crystal  space group  functional  min. mode Gruneisen parameter at Γ (wavenumbers over 50 cm⁻¹)  −∂ln ω/∂ln V of the highest-frequency phonon at Γ  slope of wavenumber versus pressure for the highest mode at the Brillouin zone centre [cm⁻¹ per GPa]  frequency of the highest optical mode at q = 0 neglecting LO–TO splitting [cm^-1]  pressure-induced shift rate of the highest-frequency Raman peak [cm⁻¹ per GPa]  B (hydrostatic compression) [GPa]
niobium digermanide  P6$_{2}$22  r²SCAN  0.73  1.67  2.83  259  2.82  153
CoLaGe$_{2}$  Cmcm  r²SCAN  0.41  1.69  4.89  269  4.89  93